| Compound | Space group | Case | Functional | Remark | Mo-Si bond length (most elongated bond of this type) under a shear strain of 0% [Å] | Mo-Si bond length (most elongated bond of this type) under a shear strain of 1.4% [Å] | Mo-Si bond length (most elongated bond of this type) under a shear strain of 3.5% [Å] | Mo-Si bond length (most elongated bond of this type) under a shear strain of 7% [Å] | Mo-Si bond length (most elongated bond of this type) under a shear strain of 10.5% [Å] | Mo-Si bond length (most elongated bond of this type) under a shear strain of 14% [Å] |
|---|---|---|---|---|---|---|---|---|---|---|
| MoSi2 | P6222 | C40 structure, in shear on (0001) along [01-10], other stresses relaxed | r2SCAN | treated as a metal, though r2SCAN gives it a small gap | 2.567 | 2.580 | 2.602 | 2.643 | 2.688 | 2.740 |